Calculated properties

crystal  system  functional  remark  ¹⁷O quadrupole coupling C_Q (eQV_zz/h) [MHz]
amorphous-phase InGaZnO4  O atom (bonded to 1 In, 1 Ga and 2 Zn; 3.97 Å from the defect) at an O vacancy holding two H (charge 0; as two H on metals; the missing O was bonded to 2 In and 1 Zn; nearest metals In at 2.0 Å, In at 2.4 Å, Zn at 3.2 Å, Ga at 3.3 Å and Ga at 3.6 Å)  HSE06 on r2SCAN geometries  such values missed their lab check; a learned potential made the glass  3.11